4H-SiC (P63mc), vacancy of C, on the quasi-cubic site of C, net spin 0 μB at charge +2 and 1 μB at charge +1; r2SCAN meta-GGA; mass-weighted displacement ΔQ between charge states +2 and +1: 1.55 amu^½ Å; largest shift in atomic position between the relaxed +2 and +1 charge states: 0.16 angstrom
bare Cu2O(111), ordered monolayer of the phosphonic acid C4H11O3P (R-PO(OH)2 → RPO3H* + H*, R = butyl, H* on a surface anion), 4.84 molecules per nm², 3 per cell; optB88-vdW on rev-vdW-DF2 geometries (remark: this kind of calculation missed its lab check; such changes were mostly too negative; a non-stoichiometric surface may be more stable; not every molecule is bonded to the surface; protons moved, so the layer isn't quite the equation's product; includes a rearrangement of the surface); surface-dipole contribution to the work function change on coating (vacuum-level step, no band bending): -1.31 eV
vanadium-substituted W site in free-standing monolayer 2H-WS2; rev-vdW-DF2 (remark: such values missed their lab check); E(-1/0) - E_VBM: 0.52 eV; E_CBM - E(-1/0): 1.34 eV; vacuum-referenced (0/-1) charge transition level: -5.41 eV
bixbyite diindium trioxide, fluorine at an interstitial site, charge -1, atom: In with 6 O at 2.15 to 2.32 Å and 1 F at 2.23 Å, 2.2 Å from the defect; r2SCAN meta-GGA; In Bader charge q (ground state): 1.98 e; defect-induced change in the Bader charge on indium: 0.05 e
diamond cubic elemental silicon (Fd-3m), oxygen at an interstitial site next to an indium substitutional, charge 0, spin 1/2, about Cs symmetry, nucleus: Si with 1 O at 1.64 Å and 3 Si at 2.33 to 2.35 Å, 3.18 Å from the atom with the most spin; HSE06 hybrid DFT (remark: the isotropic part lacks core polarization); smallest-magnitude principal value of the ²⁹Si hyperfine tensor: -12.8 MHz; ²⁹Si A-tensor principal component of second-largest magnitude: -12.9 MHz; largest-magnitude principal component of A(²⁹Si): -18.3 MHz
the gas-phase dissociative electron attachment e⁻ + YCl3(NHMe2) → YCl3⁻ + HNMe2; B2GP-PLYP-D3(BJ)//ωB97X-D3(BJ) (remark: not checked against measurements); 0 K thermochemical limit for the reaction: 0.26 eV
an isolated pair of neutral Ar and Kr atoms, lowest electronic state found, the interaction energy over the bare nuclei's repulsion; scalar-relativistic r²SCAN (remark: this method missed its lab check on noble gases' repulsion below 80 eV); ratio of the interatomic potential to the unscreened nuclear Coulomb repulsion at 1.1 Å: 0.0110; ratio of the interatomic potential to the unscreened nuclear Coulomb repulsion at 1.2 Å: 0.00845; ratio of the interatomic potential to the unscreened nuclear Coulomb repulsion at 1.3 Å: 0.00664; ratio of the interatomic potential to the unscreened nuclear Coulomb repulsion at 1.4 Å: 0.00536; ratio of the interatomic potential to the unscreened nuclear Coulomb repulsion at 1.5 Å: 0.00437; ratio of the interatomic potential to the unscreened nuclear Coulomb repulsion at 1.6 Å: 0.00350
gaseous SeOCl, name: chlorooxoselenium; ωB97X-D3(BJ); Hirshfeld atomic charge of Se: 0.39 e; Hirshfeld atomic charge of O: -0.28 e; Hirshfeld atomic charge of Cl: -0.11 e; Hirshfeld spin population ρ_spin(Se): 0.54; Hirshfeld spin population ρ_spin(O): 0.41; Hirshfeld spin population ρ_spin(Cl): 0.06